Formula & Symmetry & Functional & Remark & ΔEf [eV/atom] \\
\hline
Zr2CN & Fd-3m & LAK & doubtful: it includes the strain energy of another functional's geometry & -1.46 \\
cesium yttrium fluoride CsYF₄ & R-3m, #166 & PET-MAD-S 1.6+D3(BJ) (machine-learned potential) & - & -4.01 \\